First-principles data

Task: estimate the PBEsol on rescaled r2SCAN geometries (VASP) result for a substitutional nitrogen atom occupying the silicon site at the (0001) stacking fault of type I3 (T2) in silicon [P6<sub>3</sub>/mmc, No. 194] (net charge +1, measured from its energy on the bulk site) (remark: not checked against measurements).
Answer: site energy at 1.2 Å from the fault center (hexagonal stacking) -0.029 eV, E<sub>seg</sub> (cubic stacking, 2.0 Å from the fault midplane) -0.013 eV and E<sub>seg</sub> (cubic stacking, 4.3 Å from the fault midplane) -0.016 eV

Q: What does DFT (PBEsol) give for tin as a solute on the (111) face of rhodium metal [Fm-3m, No. 225] (close-packed B step (triangular riser) of the non-reconstructed (332) vicinal face, 12.3 Å terrace width, Sn line density 1 per 8.0 Å of step, reference state: Sn dopant in a topmost-layer Rh site midway across the terrace) (remark: not checked against measurements)?
A: The site energy for substitution of a step-edge Rh atom is -0.42 eV, the substitutional site energy at a surface-layer Rh position at the step bottom is 0.93 eV, the site energy as a step-attached adatom (extra Rh atom referenced to the bulk) is -0.16 eV and the site energy of the solute adsorbed on the terrace, with a bulk reservoir for the extra rhodium atom is 0.64 eV.